Calculated properties

formula & space group & theory & result \\
\hline
AlNa$_{3}$P$_{3}$O$_{9}$N & P2$_{1}$3 & r2SCAN meta-GGA & average Bader volume per Na atom 9.0 Å^3; average Bader volume per Al atom 3.2 Å^3; average Bader volume per P atom 2.9 Å^3; average Bader volume per O atom 16.3 Å^3; average Bader volume per N atom 14.0 Å^3 \\
CuTa2S4 & P3m1 & r2SCAN+rVV10 & modulus of rigidity (G) 39.6 GPa; E-modulus 101 GPa; negative ratio of transverse to axial strain 0.27; ρ$_{calc}$ 7.47 g cm⁻³; inverse volume compressibility 66.5 GPa; universal anisotropy index A^U 3.6 \\
Rb4LiPa3Te8 & R-3m & r2SCAN+rVV10 & volume magnetization μ$_{0M}$ 0.078 T; DOS spin polarization at E$_{F}$ 100 % \\
Pu$_{2}$PbTl$_{3}$S$_{6}$ & C2/m & r2SCAN+rVV10 & Tl 6s electron count per atom (filled states) 1.9; Tl 6s-band center vs. E$_{F}$ (occupied states) -4.74 eV; Tl 6p electron count per atom (filled states) 0.9; Pb 6s electron count per atom (filled states) 1.9; Pb 6s-band center vs. E$_{F}$ (occupied states) -7.06 eV; Pb 6p electron count per atom (filled states) 1.4 \\